First-principles data

formula  space group  case  lab value  functional  remark  result
SrCoF$_{4}$  Cmcm  -  -  r²SCAN  -  E$_{form}$ -3.14 eV atom⁻¹
SnS$_{2}$  R-3m  at 4 GPa  -  r2SCAN+D3(BJ)  -  directionally averaged hole effective mass (harmonic mean) 0.606 m₀
Sn$_{2}$Te$_{3}$  P1  -  -  GGA-PBEsol  -  E$_{form}$ -0.15 eV atom⁻¹
HfCrIr$_{6}$  P4/mmm  -  -  GGA-PBEsol  -  E$_{form}$ -0.50 eV atom⁻¹
HfV$_{3}$O$_{6}$  R-3  -  -  HSE  -  atomic volume 11.7 Å3/atom
B2 NiAl  -  -  density 5.9 g/cm³ (B2, approximate), a = 2.88 Å (B2, kappa-iii precipitate in cast nickel-aluminium bronze)  GGA-PBEsol  -  mass density 6.064 g/cc; average nearest-neighbor distance ⟨d$_{NN}$⟩ 2.479 Å; lattice parameter a 2.863 Å; average nearest-neighbor distance at the 12-coordinate Al site 2.607 Å
ZnY$_{2}$Pd$_{3}$  P4/mmm  -  -  PET-OMat-S (machine-learned potential)  without LO-TO splitting  highest phonon wavenumber at q = 0 (without LO–TO splitting) 177 cm⁻¹
Pd6Si  P4/mmm  at 6 GPa  -  DFT-LDA  -  atomic volume 14.0 Å3/atom
CdPb3Se4  I-42m  -  -  MACE-MPA-0 (machine-learned potential)  -  atomic volume 38.0 Å3/atom
HfPd$_{2}$Al  P6$_{3}$/mmc  -  -  AM05  -  electronic DOS in a window of about ±0.2 eV centered on the Fermi energy 0.557 states/eV per atom
SrLi$_{2}$Se$_{2}$  I4$_{1}$/amd  -  -  HSE  -  E$_{form}$ -1.56 eV atom⁻¹
TaMoC2  P-6m2  -  -  HSEsol  -  lowest zone-center optical phonon frequency (negative if imaginary) 155.2 cm⁻¹
Cu$_{2}$HgSiSe$_{4}$  I-42m  -  -  r²SCAN  -  shear modulus (VRH average) 25.66 GPa; aggregate Young's modulus Y (VRH) 68.23 GPa; second-order elastic constant C$_{11}$ 90.21 GPa; second-order elastic constant C$_{12}$ 56.78 GPa; second-order elastic constant C$_{13}$ 56.04 GPa
ZnIn5  Cmmm  -  -  PBEsol+D3(BJ)  doubtful: it includes the strain energy of another functional's geometry  E$_{form}$ 0.09 eV atom⁻¹
Cu$_{2}$HgSiSeTe$_{3}$  Cm  +3% biaxial strain in the (100) plane  -  MACE-MPA-0 (machine-learned potential)  -  energy relative to the unstrained structure 13.44 meV atom⁻¹; mean biaxial stress (tension positive) 2.486 GPa
NpCuAsO  P4/nmm  -  -  GGA-PBEsol  -  calculated bandgap energy 0.00 eV